Computed values

Calculations on the (221) facet of BaCuO2 (barium cuprate) [Cmcm] with r2SCAN yield a surface energy σ of 0.8 J/m2.
With the study of a defect (r²SCAN+rVV10, against HSE06's band edges), we obtain for a F interstitial defect in Ag1 As2 In3 Te2 [P-4m2] an E_form (mid-gap Fermi level, growth conditions favoring the defect) of 0.53 eV and a formation energy of the interstitial with the Fermi level at midgap, referenced to the pure element of -3.01 eV.
With r²SCAN+rVV10, we obtain for Al1 Mg2 Pt1 [P6_3/mmc] a shear modulus μ of 57 GPa and a modulus of elasticity of 144 GPa.
Calculations on the (110) surface of Ru5ZnSn4 [P4/mmm] with r2SCAN (remark: on (110), next to Ru and Zn) yield a N2 dissociation barrier relative to the adsorbed molecule at the r2SCAN level of 2.66 eV, a DFT-r2SCAN reaction barrier for N2 dissociation starting from the free molecule and clean surface of 1.71 eV and a r2SCAN TS energy for N2 dissociation relative to the gas-phase molecule and clean surface of 1.714 eV.